Calculated properties

r²SCAN run on LiCaAs in Pnma, (001) surface, 3.9 Å film finished: electron affinity (EA) = 1.55 eV
vdW-DF-cx+U run on YMn₃Al₄O₁₂ in Im3̄, cubic (remark: not the ground state) finished: net magnetization = 0.60 μB per atom
SevenNet-l3i5+D3(BJ) (machine-learned potential) run on SrCaCuSb in I-4m2 finished: Hill-averaged shear modulus G_H = 12.07 GPa, E_VRH = 33.26 GPa, ΔH_mix relative to Sr₂CuSb (Fm3̄m) and Ca₂CuSb (Fm3̄m) = 19.52 meV atom⁻¹, Poisson's ratio from the Hill-averaged bulk and shear moduli = 0.377, polycrystalline longitudinal elastic wave velocity v_l = 3.557 km/s, polycrystalline transverse sound velocity = 1.579 km/s
r²SCAN run on Co3PdNi in R3m, (11-20) surface, 5.1 Å film finished: net magnetization = 1.35 μB per atom
HSE run on CdHgZn₂Te₄ in Pmm2, orthorhombic finished: theoretical widest gap in the density of states around E_F = 1.308 eV, theoretical HOMO-LUMO gap = 1.308 eV
TM run on Ga in Cmcm, (010) surface, 8.0 Å film finished: electronic density of states near the Fermi level (within about 0.2 eV) = 0.502 states/eV per atom
optB88-vdW run on PtTe in R-3m, W substituting for Pt, 1 in 14 (remark: doubtful: it includes the strain energy of another functional's geometry) finished: energy of substitution = 1.17 eV
HSE run on CaZn2AlSi in I-4m2, neutral Ca vacancy, 25-atom cell finished: electronic density of states near the Fermi level (within about 0.4 eV) = 0.224 states/eV per atom